DFT results

Task: estimate the DFT (r2SCAN) result for Ba3Sn4Bi in I4/mcm.
Answer: DOS(E_F) 0.58 per eV per atom

Task: estimate the DFT (r2SCAN) result for Ce6Mg23Sn in Fm-3m, cubic.
Answer: DOS(E_F) 0.72 per eV per atom

Task: estimate the r2SCAN+U result for ZnNi4O6 in Cmcm.
Answer: DOS(E_F) 0.23 per eV per atom

Task: estimate the DFT (r2SCAN) result for BaNiP in Cmce, orthorhombic.
Answer: DOS(E_F) 0.033 per eV per atom

Task: estimate the DFT (r2SCAN) result for Zr in P63/mmc.
Answer: DOS(E_F) 1.46 per eV per atom

Q: What does DFT (r2SCAN) give for Ni3Pt in Pmmm?
A: The DOS(E_F) is 1.22 per eV per atom.

Q: What does r2SCAN+rVV10 give for Ba2Au3ZnSb4 in P-4m2, tetragonal?
A: The DOS(E_F) is 0.21 per eV per atom.

Task: estimate the r2SCAN+rVV10 result for Pt2Bi3Sb in P21, monoclinic.
Answer: DOS(E_F) 0.23 per eV per atom

Q: What does DFT (r2SCAN) give for Mg2Rh3As in R-3m?
A: The DOS(E_F) is 0.56 per eV per atom.

Task: estimate the r2SCAN+rVV10 result for CaInSb in I4/mmm, tetragonal.
Answer: DOS(E_F) 0.63 per eV per atom

Q: What does DFT (r2SCAN) give for Rh6CuZn in C2/m, monoclinic?
A: The DOS(E_F) is 0.79 per eV per atom.

Q: What does DFT (r2SCAN) give for Ni6Si2B in P-62m?
A: The DOS(E_F) is 0.41 per eV per atom.

Q: What does DFT (r2SCAN) give for Y5Rh4Si10 in P4/mbm?
A: The DOS(E_F) is 0.38 per eV per atom.

Q: What does DFT (r2SCAN) give for PdV2S5 in C2/m?
A: The DOS(E_F) is 0.19 per eV per atom.

Q: What does DFT (r2SCAN) give for W3Fe in Cmmm, orthorhombic?
A: The DOS(E_F) is 0.49 per eV per atom.

Q: What does r2SCAN+rVV10 give for La6CTe5 in C2/m, monoclinic?
A: The DOS(E_F) is 0.57 per eV per atom.

Q: What does DFT (r2SCAN) give for ordered Zr0.75Ti0.25Mn2 in P3m1, trigonal?
A: The DOS(E_F) is 0.52 per eV per atom.

Task: estimate the DFT (r2SCAN) result for MnPd4Sb in C2/m, monoclinic.
Answer: DOS(E_F) 0.44 per eV per atom

Q: What does DFT (r2SCAN) give for CaIn2GaSn in Cmcm?
A: The DOS(E_F) is 0.40 per eV per atom.

Q: What does DFT (r2SCAN) give for YRuIn2 in Cmcm?
A: The DOS(E_F) is 0.45 per eV per atom.

Task: estimate the DFT (r2SCAN) result for Sr4PdCu3 in Pmm2, orthorhombic.
Answer: DOS(E_F) 0.45 per eV per atom

Q: What does DFT (r2SCAN) give for ScFe2B6 in Immm, orthorhombic?
A: The DOS(E_F) is 0.27 per eV per atom.

Q: What does DFT (r2SCAN) give for Y2Ag3MgSe6 in C2/m, monoclinic?
A: The DOS(E_F) is 0.33 per eV per atom.

Q: What does DFT (r2SCAN) give for LaRh3B2 in P6/mmm, hexagonal?
A: The DOS(E_F) is 0.49 per eV per atom.